DFT results

1. bare Ru(0001) versus AlN(0001), with NH2 on three in four of the top Al atoms and NH3 on the rest, initial uptake of bis(ethylcyclopentadienyl)ruthenium after the inhibitor (dimethylamino)trimethylsilane (100 Pa; a full layer wherever it stays), precursor at 10 Pa: transition-state theory on r2SCAN+rVV10 (no better than guessing on published processes) (remark: this method missed its lab check on sticking probabilities; first steps on ideal surfaces, not a film's selectivity; this approach missed its lab check on selectivity; uptake on AlN may be too low; uptake on Ru(0001) is rough) log10 of the uptake rate on Ru(0001) over that on AlN (150 °C) 31.4, log10 of the uptake rate on Ru(0001) over that on AlN (250 °C) 25.1, log10 of the uptake rate on Ru(0001) over that on AlN (350 °C) 20.8